compound; case; theory; remark; result
diamond (carbon); nearest-neighbor O_{C}–O_{C} pair, in its lowest form at each charge; hybrid DFT (HSE06); -; "(+1/+2) thermodynamic transition level above the valence band edge 1.60 eV; d(E_T − E_V)/dp, +2/+1 level 10 meV/GPa; pressure coefficient of E_C − ε(+2/+1) -4 meV/GPa"
amorphous Si3N4 with 4.3 NH2 and 4.3 NH per nm²; "reaction N-H* + Hf(OiPr)4 → N-Hf(OiPr)3* + iPrOH (Hf(OiPr)4 = tetraisopropoxohafnium) at a full inhibitor layer of acetylacetone (enol) (bound by Hacac + NH2* → C5H7O2* + NH3; 3.4 per nm²), less one molecule per cell,, 1.16 nm² cell, gas at 10 Pa"; transition-state theory on optB88-vdW//r2SCAN+rVV10; "not checked against measurements; crowded by its periodic images; from a constrained structure, not a true saddle; its edge-sharing tetrahedra may be unusually reactive; one patch of a glass that a learned potential made; the slab has a lower form; with estimated vibrations"; "log10 of the net rate per site in s⁻¹ at 150 °C, ignoring competing reactions -20.3; log10 of the net rate per site in s⁻¹ at 250 °C, ignoring competing reactions -17.6; log10 of the net rate per site in s⁻¹ at 350 °C, ignoring competing reactions -15.7"
vacancy of S beside a vacancy of S across the layer in free-standing monolayer GeS (puckered); -; r2SCAN+rVV10; "depends on the cell's size; not checked against measurements"; pair binding energy for neutral defects (positive means attraction) 0.44 eV
amorphous-phase Hf2Si2O5N2; reaction Si-N + H2O → Si-OH + H-N of one molecule with one Si-N bond, at one 1.69 Å bond picked as typical, with the attacked Si bonded to 2 O and 2 N, and the leaving N to 3 Si at angles of 120° and 151° to the bond; r2SCAN+rVV10; "barely checked against measurements; a learned potential made the glass; other bonds change too; probably about 0.2 eV too low, to judge by coupled cluster on molecules; the search is unsure in glasses with a metal; includes the molecule's move from another atom, where it may react more easily; the attacked bond doesn't fully break"; barrier height from the molecule's lowest-energy configuration adjacent to the bond 3.02 eV